First-principles data

According to hybrid DFT (HSE06), cesium sodium zinc sulfide (CsNaZnS2) (C2/c, #15) has a volume per atom of 27 Å^3/atom.